Calculated properties

At the GGA-PBEsol level, the band of the O-H stretch of weakly hydrogen-bonded OH bonded to Si (the highest in wavenumber of 3 such; one mode per cell) at the reacting site after the step Hf-O-H* + TiCl4 → Hf-O-TiCl3* + HCl (earlier: HfCl4 binds at O-H and loses Cl as HCl, then H2O replaces the grafted group's Cl with OH, releasing HCl (three times)) on α-cristobalite SiO2(101) with 4.9 single silanols per nm² (1.6 nm² cell) (remark: not checked against measurements; the product may have lower forms; rough, from few k-points) shows an infrared intensity per cell, sum of the two in-plane polarizations of 270 km/mol.